First-principles data

We ran WC on wurtzite magnesium telluride and found that its hole conductivity effective mass (directional harmonic mean) is 0.444 m0.